DFT results

CsSc2W6Si6N18 in Amm2 by r2SCAN → computed bandgap 0.0 eV
triclinic BeAl₂SiO₆ in P-1, No. 2 by r2SCAN → crystallographic density Dx 3.63 g/cc, E_hull (compound itself excluded from the hull) 45 meV/atom, crystal binding energy relative to isolated atoms 6.39 eV/atom
orthorhombic Th₂Co₂In in Cmmm, No. 65 by r2SCAN → total magnetic moment per atom 0.0 μB per atom
cubic Mg₂MoO₄ in Fd-3m, No. 227 by r2SCAN+U → K0 163 GPa
orthorhombic HgW₄S₈ in Amm2, No. 38 by r2SCAN → volume per atom 26 A^3/atom
Mg2SiO4 in Pmma by DD-r2SCANH → computed bandgap 7.6 eV; vs measured: Mg2SiO4 (forsterite, Pnma): band gap 8.8 eV
triclinic Mn₄₀Fe₁₅Be in P1, No. 1 by r2SCAN → G 54 GPa, Young modulus 134 GPa
orthorhombic Bi₁₂NiGa₁₁O₄₈ in Cmmm, No. 65 by HSE06 → maximum local magnetic moment 0.96 μ_B, saturation magnetization 0.01 T
Sc3IrV4O16 in C2/m by r2SCAN+U → K0 95 GPa
orthorhombic NaZr₂N₃ in Immm, No. 71 by DD-r2SCANH with spin-orbit coupling → difference between the lowest direct and fundamental band gaps (E_dir − Eg) in DD-r2SCANH 0.23 eV
SrIrSi4 in Pmma, (201) surface by PBEsol → surface energy per unit area 0.7 J m⁻²
monoclinic Rb₆BaCa₄Zr₃O₁₄ in C2/m, No. 12 by an optimally tuned hybrid (PBE-based) → tuned short-range exact-exchange admixture 26.2 %, quadratic spread of the Wannier function used to tune the functional 1.32 Å²